First-principles data

ordered Cs0.75Rb0.25Br (No. 65) by r²SCAN+rVV10 → calculated Eg 4.8 eV
Rb2K3NpO6 (No. 12) by DFT-r2SCAN → Rb 4p orbital occupancy per atom 5.9, DOS-weighted average of E − E_VBM over occupied Rb 4p states -9.49 eV, K 3p orbital occupancy per atom 6.0, DOS-weighted average of E − E_VBM over occupied K 3p states -12.54 eV, Np 6d orbital occupancy per atom 1.8, DOS-weighted average of E − E_VBM over occupied Np 6d states -2.53 eV